Formula  Space group  Theory  Remark  Bulk-to-shear modulus ratio  Speed of longitudinal sound waves [km s⁻¹]  Sound velocity v$_T$ (shear mode) [km s⁻¹]  v$_m$ [km s⁻¹]  Debye temperature (Θ$_D$) [K]  Amorphous limit of the lattice thermal conductivity [W/(m K)]
Ba$_2$SrMg$_2$In$_2$  R-3m  DFT (r2SCAN)  metallic, and in good metals electrons carry most of the heat  1.00  2.90  1.90  2.08  189  0.35
Zr3Ru3SiP2  P-62m  DFT (r2SCAN)  metallic, and in good metals electrons carry most of the heat  1.99  6.76  3.71  4.13  494  1.3